Relaxed structures from a DFT study of N on O's site near the interface of SiO2 on Si3N4

They can include metastable forms and reference structures, such as a clean host or a free molecule. Learned potentials proposed many of the starting structures, and made any amorphous part.

A periodic cell (H11N82O74Si97, net moment 1 μB), relaxed in r2SCAN:
264
Lattice="11.3 0 0 0 11.3 0 0.0291 0.0511 25.4063" pbc="T T T"
O 6.253 10.129 0.119
Si 6.891 8.631 0.234
N 8.867 6.076 0.346
N 1.78 6.458 0.336
Si 3.21 9.718 0.305
O 10.563 10.602 0.297
N 10.697 7.862 0.408
Si 9.646 2.256 0.663
O 5.023 5.929 0.787
N 4.185 8.356 0.816
O 11.095 2.952 0.927
N 1.669 9.247 0.87
Si 1.166 2.021 1.047
Si 6.146 4.794 1.055
N 3.761 11.143 1.083
N 8.316 3.097 1.272
Si 3.491 3.836 1.321
Si 5.497 10.916 1.271
Si 9.992 6.644 1.462
N 6.268 1.042 1.601
O 2.571 2.541 1.66
N 5.103 3.526 1.729
N 9.269 0.861 1.794
N 6.643 7.986 1.831
Si 10.636 11.131 1.866
N 11.2 5.518 2.02
Si 1.525 6.129 1.961
Si 7.783 1.593 2.051
N 0.687 0.888 2.21
N 2.722 4.965 2.332
N 7.172 5.298 2.381
Si 5.04 8.423 2.37
Si 1.304 9.185 2.571
Si 5.528 2.16 2.719
Si 8.064 3.888 2.785
N 10.983 9.772 2.838
N 5.203 10.064 2.795
Si 3.752 11.022 2.88
Si 7.414 6.948 2.951
N 9.167 7.144 2.956
H 10.262 9.07 2.97
N 1.476 7.539 3.077
N 7.091 2.549 3.395
Si 10.989 4.617 3.465
H 3.623 6.901 3.464
N 2.382 10.179 3.506
N 4.31 1.27 3.627
N 0.888 3.424 3.741
N 9.502 3.841 3.738
N 4.413 7.487 3.684
Si 0.713 1.693 3.826
Si 2.394 4.242 3.848
H 9.723 1.848 4.081
N 10.467 1.269 4.44
Si 9.668 6.714 4.576
N 6.829 7.366 4.586
N 2.428 5.668 4.732
N 11.171 5.988 4.664
Si 1.349 6.915 4.728
N 1.962 1.135 4.902
N 3.441 3.521 4.993
Si 3.528 1.857 5.104
N 8.444 5.539 5.133
Si 1.894 10.707 5.094
H 7.411 2.443 5.206
Si 5.243 7.204 5.159
Si 9.032 4 5.456
N 0.328 10.396 5.667
Si 10.281 0.298 5.776
Si 7.783 6.829 5.937
N 9.266 7.761 5.886
N 8.064 2.69 5.96
Si 3.311 4.982 5.965
N 4.87 5.66 6.027
N 1.853 7.696 6.215
N 3.075 10.136 6.234
N 8.918 10.67 6.278
H 10.88 4.949 6.357
H 5.557 10.67 6.409
N 10.192 4.26 6.643
N 5.066 8.27 6.558
N 4.178 1.527 6.684
Si 3.355 8.517 6.799
Si 9.292 9.076 6.915
Si 4.286 11.123 6.965
N 10.742 0.847 7.305
N 2.277 5.162 7.374
Si 5.791 5.263 7.443
N 7.001 6.546 7.414
Si 0.363 10.632 7.374
Si 7.469 2.478 7.553
N 6.065 3.535 7.653
Si 1.825 6.787 7.744
N 7.693 9.158 7.762
Si 7.981 10.892 7.754
N 6.796 0.862 7.92
Si 6.327 8.131 7.863
N 10.763 9.285 7.959
N 1.635 0.198 8.149
Si 4.676 2.542 8.09
Si 10.257 3.781 8.244
N 0.591 3.147 8.281
N 3.165 7.682 8.328
Si 0.533 1.483 8.412
N 8.927 2.706 8.51
Si 1.959 4.056 8.636
N 4.221 10.834 8.695
N 3.268 3.081 8.886
N 4.898 5.533 8.859
N 0.582 6.947 8.948
Si 5.665 0.364 9.241
N 8.88 11.166 9.194
Si 0.241 8.602 9.309
Si 4.293 7.009 9.449
Si 2.6 10.958 9.439
N 5.613 8.141 9.473
Si 9.404 1.464 9.601
N 10.22 4.848 9.587
H 5.266 4.972 9.62
N 5.101 1.853 9.714
N 1.699 9.54 9.877
N 11.088 1.262 9.976
H 9.355 4.855 10.106
N 1.705 4.823 10.171
Si 0.242 5.732 10.208
N 6.469 10.643 10.304
Si 3.571 2.291 10.423
N 2.418 0.986 10.675
Si 8.053 11.175 10.684
N 10.9 8.686 10.897
Si 5.861 9.137 10.85
N 8.434 1.578 10.995
N 3.856 6.494 11.042
H 8.791 7.051 11.046
Si 0.651 0.859 11.379
Si 2.922 5.018 11.359
Si 1.171 9.211 11.475
N 3.675 3.476 11.715
N 11.159 6.248 11.843
Si 9.969 7.542 11.773
O 7.033 8.739 11.939
N 4.457 9.184 11.916
N 8.704 10.75 12.24
Si 3.758 7.643 12.322
N 0.947 10.676 12.286
N 2.029 8.009 12.409
Si 9.082 1.165 12.504
N 10.783 1.596 12.602
O 2.224 5.408 12.788
O 5.618 4.749 12.923
Si 1.144 6.608 12.941
Si 7.43 9.94 13.008
N 6.084 11.071 13.039
Si 4.541 3.545 13.253
N 9.619 8.166 13.329
Si 4.603 10.256 13.32
H 10.187 8.986 13.522
O 3.257 11.145 13.535
O 5.424 2.254 13.598
O 8.052 1.626 13.698
N 4.656 7.058 13.755
Si 1.696 10.752 13.813
Si 6.014 5.97 13.912
O 7.464 6.758 13.899
Si 6.512 1.147 13.97
Si 0.122 1.896 14.135
O 1.229 3.064 14.159
O 0.829 6.875 14.522
Si 8.418 7.951 14.528
O 0.896 0.56 14.641
O 3.619 3.756 14.618
O 1.526 9.423 14.685
N 7.567 9.447 14.657
N 4.84 9.553 14.903
O 10.282 2.238 15.207
Si 4.515 7.922 15.247
O 6.196 5.164 15.32
Si 2.261 3.29 15.404
O 6.384 0.533 15.484
Si 1.529 8.015 15.462
Si 6.281 10.191 15.639
O 3.049 7.62 15.839
O 9.123 7.78 15.97
O 2.437 1.871 16.231
O 5.641 7.409 16.327
O 1.523 4.356 16.435
Si 6.336 5.976 16.709
Si 10.248 2.016 16.802
O 10.504 5.788 16.809
O 0.808 8.236 16.882
O 8.748 1.573 17.137
Si 9.31 6.789 17.231
O 6.156 9.954 17.249
O 0.085 0.973 17.258
O 7.832 6.099 17.327
Si 1.692 0.902 17.359
Si 0.219 4.672 17.394
O 1.965 10.579 17.469
O 10.59 3.373 17.578
O 5.473 5.145 17.75
Si 1.204 9.263 18.089
O 4.688 2.803 18.357
Si 7.977 1.796 18.53
O 7.282 3.261 18.593
Si 5.833 10.778 18.614
O 4.377 0.171 18.743
O 6.838 0.709 18.692
O 2.261 1.583 18.72
Si 5.804 3.92 18.735
O 9.68 7.5 18.655
O 11.076 9.72 18.713
O 0.621 5.134 18.876
Si 3.829 1.655 19.115
O 2.073 8.416 19.193
Si 9.978 8.847 19.53
O 9.067 1.489 19.677
O 8.555 9.57 19.758
O 6.027 9.853 19.935
O 5.731 4.628 20.181
O 3.802 6.547 20.161
Si 0.739 4.98 20.48
Si 2.489 7.471 20.464
O 3.932 2.123 20.658
O 1.837 3.811 20.702
Si 7.371 9.849 20.846
O 1.3 6.447 20.934
O 10.616 8.745 21.032
Si 4.808 5.625 21.06
Si 8.983 0.99 21.215
O 10.651 4.543 21.254
Si 3.13 3.248 21.495
O 7.678 11.332 21.477
O 10.257 0.065 21.582
O 2.891 8.441 21.712
O 5.719 6.596 21.947
O 8.964 2.407 22.002
O 3.973 4.557 21.959
O 7.268 8.725 22.006
Si 10.852 9.959 22.113
Si 10.042 3.552 22.429
O 1.132 10.257 22.35
O 2.659 2.453 22.796
Si 6.783 7.409 22.842
O 11.284 2.68 22.971
Si 2.193 9.192 22.952
O 8.036 6.426 23.157
O 10.141 9.463 23.474
Si 1.403 2.93 23.662
O 9.328 4.33 23.661
O 1.456 4.611 23.735
O 1.269 8.133 23.775
O 3.68 6.551 24.007
O 3.22 9.81 24.058
Si 8.288 5.359 24.369
N 6.135 7.776 24.389
Si 2.543 5.5 24.569
H 9.554 1.828 24.696
O 1.503 1.874 24.891
O 6.901 4.706 24.976
Si 4.717 7.169 25.13
Si 9.97 9.299 25.067
O 3.37 4.242 25.177
O 8.439 9.021 25.346
Si 1.066 7.974 25.366

A periodic cell (H11N82O74Si97, net moment 1 μB), relaxed in r2SCAN:
264
Lattice="11.3 0 0 0 11.3 0 0.0291 0.0511 25.4063" pbc="T T T"
Si 6.917 8.676 0.046
O 6.285 10.166 0.022
N 1.865 6.461 0.319
N 10.797 7.859 0.298
Si 3.293 9.682 0.298
O 10.601 10.569 0.285
N 8.749 6.13 0.506
Si 9.636 2.163 0.632
O 5.036 5.862 0.713
N 4.266 8.308 0.784
O 11.084 2.866 0.877
N 1.749 9.238 0.859
Si 1.161 1.959 1.039
Si 6.083 4.655 0.997
N 3.825 11.095 1.107
N 8.333 3.018 1.266
Si 3.468 3.766 1.327
Si 10.161 6.623 1.315
Si 5.551 10.854 1.256
N 6.305 0.97 1.624
N 6.747 7.927 1.604
O 2.534 2.503 1.703
N 5.073 3.402 1.681
N 9.275 0.777 1.782
N 11.283 5.46 1.932
Si 1.6 6.111 1.943
Si 7.805 6.645 1.927
Si 10.656 11.074 1.861
Si 7.81 1.528 2.073
N 0.685 0.846 2.218
N 2.773 4.934 2.345
Si 5.192 8.306 2.326
N 7.043 5.179 2.357
Si 1.363 9.154 2.553
Si 5.538 2.08 2.717
Si 8.028 3.836 2.747
N 9.243 7.098 2.791
N 11.03 9.715 2.822
N 5.293 9.955 2.764
H 10.324 8.989 2.895
Si 3.832 10.927 2.898
N 1.522 7.508 3.055
N 7.092 2.502 3.392
Si 10.962 4.645 3.434
H 3.854 6.688 3.381
N 2.429 10.135 3.517
N 4.577 7.347 3.642
N 4.347 1.19 3.65
N 0.846 3.428 3.732
N 9.445 3.913 3.73
Si 0.694 1.69 3.815
Si 2.366 4.221 3.85
H 9.725 1.942 4.148
N 10.44 1.286 4.429
Si 9.556 6.769 4.468
N 11.091 6.032 4.589
N 2.379 5.642 4.744
Si 1.311 6.903 4.71
N 1.957 1.132 4.876
N 3.435 3.505 4.979
N 6.826 7.698 4.958
Si 3.528 1.837 5.093
N 8.286 5.661 5.06
Si 1.887 10.706 5.077
H 7.371 2.483 5.189
Si 5.245 7.186 5.225
Si 8.919 4.12 5.429
N 0.316 10.417 5.655
Si 10.263 0.307 5.763
N 8.004 2.773 5.945
N 9.345 7.748 5.911
Si 3.302 4.971 5.962
N 4.869 5.646 6.056
Si 7.823 6.901 6.085
N 1.826 7.689 6.205
N 3.044 10.14 6.248
N 8.905 10.674 6.275
H 10.688 5.16 6.391
H 5.53 10.653 6.412
N 5.013 8.253 6.632
N 4.162 1.523 6.683
N 10.027 4.439 6.664
Si 3.304 8.525 6.822
Si 9.314 9.089 6.908
Si 4.266 11.12 6.974
N 10.72 0.864 7.29
N 2.271 5.167 7.374
Si 0.359 10.664 7.365
Si 7.435 2.494 7.542
Si 5.781 5.265 7.493
N 7.024 6.515 7.545
N 6.027 3.537 7.681
Si 1.792 6.784 7.737
N 7.695 9.147 7.772
Si 7.968 10.89 7.754
N 6.779 0.865 7.912
Si 6.321 8.119 7.916
N 10.769 9.319 7.96
Si 4.635 2.544 8.093
N 1.615 0.242 8.152
N 0.529 3.195 8.212
Si 10.194 3.834 8.222
N 3.114 7.692 8.346
Si 0.499 1.526 8.391
N 8.9 2.72 8.484
Si 1.918 4.065 8.624
N 4.197 10.845 8.702
N 3.214 3.068 8.88
N 4.847 5.54 8.884
N 0.545 6.953 8.941
Si 5.643 0.377 9.24
N 8.865 11.185 9.193
Si 0.232 8.618 9.304
Si 2.574 10.985 9.441
Si 4.252 7.025 9.463
N 5.576 8.155 9.504
Si 9.382 1.49 9.59
N 10.182 4.855 9.6
N 5.067 1.862 9.716
H 5.226 5.001 9.657
N 1.681 9.562 9.877
N 11.072 1.313 9.965
H 9.316 4.873 10.12
N 1.668 4.824 10.166
Si 0.207 5.741 10.206
N 6.451 10.659 10.303
Si 3.54 2.304 10.427
N 2.392 1 10.687
Si 8.036 11.198 10.681
N 10.882 8.705 10.889
Si 5.835 9.16 10.869
N 8.415 1.604 10.984
H 8.765 7.079 11.037
N 3.814 6.511 11.053
Si 0.627 0.886 11.373
Si 2.885 5.032 11.357
Si 1.147 9.233 11.474
N 3.647 3.494 11.714
N 11.13 6.266 11.838
Si 9.946 7.565 11.764
N 4.435 9.203 11.933
O 7.015 8.767 11.95
N 8.684 10.783 12.241
Si 3.731 7.662 12.332
N 0.916 10.699 12.282
N 2 8.029 12.413
Si 9.058 1.199 12.498
N 10.761 1.626 12.599
O 2.186 5.419 12.784
O 5.594 4.769 12.924
Si 1.112 6.625 12.937
Si 7.415 9.97 13.014
N 6.064 11.095 13.045
Si 4.513 3.569 13.256
N 9.604 8.194 13.319
Si 4.587 10.275 13.336
H 10.17 9.016 13.509
O 3.234 11.152 13.544
O 5.389 2.275 13.611
O 8.022 1.666 13.686
N 4.642 7.079 13.758
Si 1.669 10.768 13.807
Si 6.002 5.993 13.905
O 7.449 6.787 13.883
Si 6.488 1.175 13.973
Si 0.095 1.917 14.138
O 1.182 3.104 14.191
O 0.803 6.885 14.52
Si 8.407 7.972 14.52
O 0.887 0.589 14.632
O 3.586 3.79 14.617
O 1.48 9.441 14.68
N 7.562 9.472 14.661
N 4.837 9.577 14.92
O 10.243 2.214 15.212
O 6.203 5.192 15.313
Si 4.505 7.945 15.251
Si 2.238 3.315 15.419
Si 1.508 8.028 15.45
O 6.378 0.558 15.488
Si 6.283 10.216 15.651
O 3.031 7.645 15.821
O 9.119 7.781 15.955
O 2.443 1.887 16.219
O 5.62 7.426 16.337
O 1.509 4.364 16.477
Si 6.326 5.996 16.709
Si 10.245 1.995 16.808
O 10.484 5.79 16.828
O 0.806 8.236 16.88
O 0.106 0.976 17.25
O 8.77 1.506 17.181
Si 9.301 6.81 17.233
Si 1.712 0.903 17.339
O 7.814 6.138 17.345
O 6.189 9.981 17.264
Si 0.19 4.67 17.423
O 1.999 10.579 17.431
O 10.562 3.365 17.572
O 5.456 5.139 17.724
Si 1.234 9.273 18.066
O 4.699 2.77 18.314
O 7.29 3.27 18.522
Si 7.989 1.807 18.554
O 9.689 7.544 18.64
Si 5.862 10.783 18.643
O 2.277 1.567 18.708
Si 5.803 3.899 18.685
O 11.111 9.76 18.674
O 4.394 0.149 18.766
O 6.846 0.729 18.756
O 0.552 5.121 18.92
Si 3.843 1.64 19.103
O 2.095 8.421 19.175
Si 10.017 8.894 19.498
O 9.057 1.578 19.738
O 8.607 9.636 19.734
O 6.078 9.86 19.963
O 5.727 4.577 20.142
O 3.822 6.532 20.124
Si 2.525 7.474 20.443
Si 0.736 4.992 20.521
O 3.941 2.133 20.636
O 1.833 3.815 20.71
O 1.332 6.461 20.933
Si 7.44 9.861 20.851
Si 4.83 5.6 21.013
O 10.685 8.803 20.986
Si 9.024 1.038 21.264
O 10.674 4.577 21.357
Si 3.137 3.249 21.481
O 7.753 11.327 21.526
O 10.337 0.133 21.56
O 2.97 8.449 21.674
O 3.989 4.556 21.935
O 5.794 6.561 21.851
O 7.373 8.679 21.959
O 8.987 2.441 22.091
Si 10.95 10.019 22.058
O 1.236 10.286 22.299
Si 10.07 3.583 22.537
O 2.682 2.444 22.783
Si 6.84 7.364 22.77
Si 2.286 9.214 22.917
O 11.302 2.669 23.033
O 8.058 6.376 23.191
O 10.26 9.508 23.415
Si 1.443 2.91 23.678
O 1.483 4.595 23.729
O 1.375 8.147 23.737
O 9.418 4.367 23.817
O 3.723 6.493 23.956
O 3.303 9.814 24.047
N 6.128 7.782 24.269
Si 8.3 5.373 24.468
Si 2.583 5.472 24.555
H 9.515 1.732 24.67
O 1.573 1.839 24.895
O 6.904 4.631 24.95
Si 10.038 9.286 24.987
Si 4.76 7.13 25.071
O 8.481 9.008 25.147
O 3.358 4.187 25.185
Si 1.166 7.985 25.325

A periodic cell (H11N82O74Si97, charge -2, net moment 1 μB), relaxed in r2SCAN:
264
Lattice="11.3 0 0 0 11.3 0 0.0291 0.0511 25.4063" pbc="T T T"
O 6.283 10.104 0.123
Si 6.931 8.601 0.233
N 1.807 6.48 0.334
Si 3.249 9.724 0.296
O 10.572 10.631 0.29
N 8.855 6 0.377
N 10.753 7.915 0.454
Si 9.632 2.269 0.671
O 5.017 5.921 0.8
N 4.207 8.354 0.807
O 11.089 2.956 0.919
N 1.709 9.279 0.86
Si 1.161 2.034 1.054
Si 6.158 4.785 1.056
N 3.803 11.147 1.07
N 8.3 3.09 1.288
Si 3.5 3.839 1.32
Si 5.534 10.902 1.272
Si 9.969 6.606 1.363
N 6.293 1.028 1.607
O 2.568 2.55 1.662
N 5.102 3.501 1.712
N 9.283 0.869 1.812
N 6.661 7.97 1.826
Si 10.649 11.14 1.865
N 11.222 5.521 1.996
Si 1.528 6.138 1.955
Si 7.796 1.591 2.077
N 0.693 0.902 2.217
N 2.735 4.975 2.325
Si 5.063 8.412 2.364
N 7.077 5.265 2.47
Si 1.322 9.198 2.556
Si 5.539 2.154 2.71
Si 8.046 3.901 2.792
N 11 9.782 2.835
N 5.221 10.054 2.793
Si 7.438 6.913 2.935
N 9.182 7.125 2.935
H 10.292 9.056 2.911
Si 3.775 11.021 2.867
N 1.501 7.554 3.067
N 7.094 2.537 3.412
Si 10.995 4.631 3.435
H 3.655 6.886 3.464
N 2.397 10.195 3.491
N 4.322 1.265 3.615
N 0.896 3.437 3.736
N 9.508 3.85 3.721
N 4.432 7.49 3.684
Si 0.725 1.708 3.831
Si 2.401 4.254 3.839
H 9.738 1.852 4.099
N 10.488 1.285 4.461
Si 9.685 6.722 4.546
N 11.19 5.997 4.649
N 6.859 7.37 4.581
N 2.446 5.679 4.724
Si 1.365 6.925 4.713
N 1.98 1.149 4.897
N 3.457 3.529 4.977
Si 3.548 1.866 5.089
N 8.475 5.541 5.148
Si 1.917 10.72 5.083
H 7.448 2.439 5.209
Si 5.276 7.208 5.152
Si 9.066 4.001 5.445
N 0.358 10.408 5.667
Si 10.316 0.311 5.799
Si 7.813 6.838 5.929
N 9.295 7.768 5.872
N 8.112 2.682 5.956
Si 3.334 4.99 5.952
N 4.893 5.667 6.022
N 1.875 7.705 6.203
N 3.112 10.14 6.201
H 10.927 4.926 6.341
H 5.608 10.7 6.272
N 8.959 10.671 6.286
N 10.242 4.233 6.623
N 5.096 8.28 6.551
N 4.222 1.532 6.654
Si 3.382 8.525 6.785
Si 9.33 9.072 6.91
Si 4.357 11.118 6.897
N 10.776 0.837 7.337
N 2.299 5.163 7.36
Si 5.827 5.266 7.429
N 7.027 6.557 7.408
Si 0.399 10.63 7.376
Si 7.52 2.471 7.55
N 6.115 3.542 7.626
Si 1.847 6.788 7.727
N 7.729 9.158 7.768
Si 8.04 10.891 7.769
N 6.848 0.848 7.892
Si 6.354 8.14 7.859
N 10.8 9.278 7.949
N 1.672 0.181 8.147
Si 4.721 2.55 8.058
Si 10.305 3.75 8.223
N 0.641 3.123 8.26
N 3.192 7.677 8.309
Si 0.569 1.46 8.467
N 8.971 2.688 8.517
Si 1.995 4.045 8.618
N 4.299 10.794 8.609
N 4.933 5.534 8.847
N 3.326 3.101 8.867
N 0.605 6.949 8.931
Si 5.702 0.353 9.193
N 8.916 11.161 9.224
Si 0.286 8.609 9.303
Si 4.313 7.004 9.434
Si 2.678 10.934 9.406
N 10.245 4.846 9.548
N 5.628 8.138 9.47
H 5.277 4.956 9.605
Si 9.45 1.463 9.652
N 5.173 1.859 9.655
N 1.743 9.522 9.868
N 11.132 1.298 10.033
N 1.72 4.825 10.143
H 9.4 4.789 10.096
Si 0.257 5.733 10.176
N 6.469 10.641 10.298
Si 3.639 2.251 10.384
N 2.612 0.898 10.595
Si 8.048 11.179 10.69
Si 5.845 9.144 10.843
N 10.914 8.709 10.88
N 8.397 1.578 10.995
N 3.858 6.49 11.025
H 8.8 7.081 10.998
Si 2.925 5.004 11.333
Si 0.745 1.079 11.511
Si 1.171 9.279 11.467
N 3.684 3.466 11.684
Si 9.976 7.563 11.736
N 11.156 6.257 11.808
N 4.433 9.182 11.908
O 6.993 8.732 11.953
Si 3.734 7.641 12.3
N 0.932 10.732 12.28
N 8.635 10.763 12.269
N 2.018 8.03 12.407
Si 8.976 1.187 12.544
N 10.597 1.625 12.692
O 2.219 5.418 12.757
O 5.596 4.711 12.946
Si 1.135 6.62 12.908
Si 7.37 9.944 13.013
N 6.018 11.061 13.055
Si 4.476 3.535 13.252
N 9.598 8.171 13.299
Si 4.542 10.244 13.321
H 10.133 9.018 13.475
O 3.22 11.139 13.589
O 7.917 1.657 13.716
O 5.296 2.22 13.654
N 4.638 7.04 13.742
Si 1.635 10.795 13.81
Si 5.993 5.953 13.903
O 7.446 6.738 13.883
Si 6.409 1.134 13.997
Si 0.036 1.93 14.146
O 1.123 3.127 14.217
O 0.792 6.877 14.491
Si 8.397 7.942 14.497
O 3.546 3.784 14.614
O 0.844 0.602 14.66
N 7.526 9.427 14.659
O 1.443 9.453 14.686
N 4.8 9.527 14.905
Si 4.472 7.899 15.231
O 10.241 2.276 15.279
O 6.184 5.164 15.323
Si 2.197 3.309 15.415
Si 1.477 8.03 15.426
O 6.314 0.504 15.509
Si 6.235 10.16 15.644
O 2.995 7.617 15.8
O 9.105 7.751 15.941
O 2.402 1.888 16.24
O 5.572 7.388 16.342
O 1.498 4.364 16.494
Si 6.298 5.971 16.712
O 10.449 5.752 16.822
Si 10.229 2.015 16.853
O 0.78 8.224 16.869
O 8.729 1.556 17.174
Si 9.277 6.786 17.222
O 0.062 0.96 17.295
O 7.787 6.123 17.343
O 6.128 9.925 17.262
Si 1.67 0.895 17.351
Si 0.183 4.666 17.435
O 1.949 10.568 17.457
O 10.58 3.354 17.667
O 5.452 5.111 17.745
Si 1.187 9.25 18.072
O 4.68 2.772 18.364
Si 7.954 1.773 18.56
O 7.263 3.241 18.621
O 9.661 7.506 18.639
Si 5.817 10.749 18.63
O 6.812 0.688 18.71
O 2.25 1.556 18.721
Si 5.785 3.9 18.743
O 11.065 9.713 18.707
O 4.361 0.141 18.774
O 0.572 5.175 18.907
Si 3.812 1.631 19.124
O 2.05 8.401 19.183
Si 9.971 8.842 19.529
O 9.045 1.46 19.699
O 8.549 9.565 19.759
O 6.025 9.827 19.952
O 3.778 6.535 20.142
O 5.708 4.623 20.179
Si 0.71 4.987 20.508
Si 2.475 7.467 20.463
O 3.907 2.119 20.66
O 1.816 3.814 20.691
Si 7.373 9.819 20.864
O 1.291 6.449 20.96
O 10.616 8.735 21.027
Si 4.79 5.628 21.057
Si 8.981 0.965 21.239
O 10.63 4.54 21.28
Si 3.104 3.251 21.492
O 7.678 11.3 21.501
O 10.263 0.044 21.58
O 2.901 8.442 21.696
O 3.951 4.558 21.949
O 5.69 6.617 21.925
O 8.964 2.38 22.016
O 7.288 8.682 22.004
Si 10.867 9.943 22.119
O 1.15 10.248 22.328
Si 10.018 3.546 22.467
O 2.641 2.458 22.793
Si 6.793 7.36 22.848
O 11.283 2.683 22.978
Si 2.216 9.194 22.951
O 7.999 6.342 23.138
O 10.175 9.46 23.484
Si 1.396 2.945 23.676
O 9.294 4.285 23.688
O 1.459 4.626 23.731
O 1.3 8.142 23.778
O 3.698 6.544 24.002
O 3.251 9.821 24.041
N 6.149 7.762 24.386
Si 8.293 5.356 24.451
Si 2.549 5.511 24.575
H 9.539 1.818 24.713
O 1.507 1.885 24.897
O 6.846 4.668 24.959
Si 4.736 7.156 25.136
Si 10.008 9.294 25.088
O 3.358 4.238 25.174
O 8.467 9.026 25.331
Si 1.087 8.001 25.378
